Calculated properties

Calculations on Sc on Hf's site next to Si on Hf's site in HfO2 [Pca21] with HSE yield a binding energy (EF at midgap, energy cost of separating the pair) of 0.16 eV, a binding energy (EF at the CBM, energy cost of separating the pair) of -0.10 eV and a binding energy (neutral defects, energy cost of separating the pair) of 0.64 eV.
Calculations on N on O's site next to Nb on Zr's site in monoclinic ZrO2 [P21/c] with HSE (remark: N_O–Nb_Zr(+5) may not be converged) yield a binding energy (N(O)[4+] + Nb(Zr)[+] → (N(O)-Nb(Zr))[5+], energy cost of separating the pair) of -0.49 eV.